Simulation summary

r2SCAN meta-GGA gives Zr2MoGe2 (P4/mbm) (+1% biaxial strain in the (100) plane) an average volume per atom of 18 Å3/atom.
MACE-MPA-0 (machine-learned potential) gives RuCoPbO₆ (P-31c) an arithmetic mean of the Voigt and Reuss shear moduli of 39.12 GPa, an isotropic Young's modulus in the Voigt–Reuss–Hill (VRH) scheme of 101.4 GPa, a maximum zone-centre vibrational frequency of the computational cell of 562.7 cm^-1, an E − E(P312 ordering) of -9.564 meV atom⁻¹, an isotropic Poisson ratio (VRH) of 0.296 and a polycrystalline longitudinal sound velocity of 4.503 km s⁻¹.
r2SCAN meta-GGA gives Zn4SSe3 (Pmc21) an E − E(Pmn21 ordering) of 0.730 meV atom⁻¹.
B3PW91 predicts that Hf₄ZrS₁₀ (C2/m) (applied [010]–[001] shear of +1.5%) has a calculated smallest valence-to-conduction band gap at the same k-point of 2.183 eV.
PET-MAD-S 1.6 (machine-learned potential) gives Cr₄CP₃ (C2) an average volume per atom of 11 Å3/atom.
DFT (PBEsol) predicts that NpSi₂ (C2/c) has a total magnetic moment per atom of 0.0 μB/atom.
MS-B86bl predicts that NbV₂CrN₄ (Cmmm) (remark: doubtful: it includes the strain energy of another functional's geometry) has an E_form of -0.7 eV/atom.
DFT (PBEsol) gives BaLaFeTaO₆ (I-4) ([100] axis strained uniaxially by -0.8%) a lattice constant c of 8.168 Å, a mass per unit volume of 7.854 g/cm^3, a mean nearest-neighbor separation of 2.118 Å, a shortest bond length from O to its first coordination sphere of 1.991 Å, a maximum distance from O to its first-shell neighbors of 2.090 Å and an average transverse strain of 0.247 %.
rSCAN gives Cs₂HfCl₄Br₂ (C2/m) (remark: doubtful: it includes the strain energy of another functional's geometry) an E_form of -2.2 eV/atom.
DFT (PBEsol) predicts that Cr₂TiTe₂Se₂ (Cm) ([100] axis strained uniaxially by -1.5%) has a total magnetic moment per atom of 0.9 μB/atom.
DFT (PBEsol) predicts that BaCrS2 (P4/nmm) (spins up-up-down-down) has a largest local spin magnetic moment μ_spin of 3.184 Bohr magnetons and a relative energy (ferromagnetic start = 0) of 32.91 meV per Cr atom.
MS0 predicts that PbZrTi₂O₇ (P2₁/m) (remark: doubtful: it includes the strain energy of another functional's geometry) has an E_form of -3.0 eV/atom.
DFT (PBEsol) gives PdSi (P6₃/mmc) (under 3 GPa pressure) a N(E) within ~0.2 eV of E_F of 0.451 states/eV per atom, an average Fermi velocity of 7.242 10⁵ m/s, an arithmetic mean of the Voigt and Reuss shear moduli of 31.00 GPa, an isotropic Young's modulus in the Voigt–Reuss–Hill (VRH) scheme of 88.00 GPa, a ΔH relative to Pnma of 177.9 meV atom⁻¹ and an isotropic Poisson ratio (VRH) of 0.419.
HSE06 hybrid DFT predicts that CrAl₄ (I4/m) (ferromagnetic) (remark: doubtful: it includes the strain energy of another functional's geometry) has an E_form of 0.1 eV/atom. When CrAl4 (ε) is measured, the formation enthalpy is -85.9 kJ/mol, or -0.178 eV/atom.
DFT (PBEsol) predicts that SnS₂ (Fd-3m) (under 2 GPa pressure) has a calculated E_g of 0.9 eV. As measured, SnS2 (P-3m1) at ambient pressure has a band gap of 2.2 eV (298 K, direct).
DFT (PBEsol) gives Na₂UO₃ (C2/m) an E_form of -2.3 eV/atom.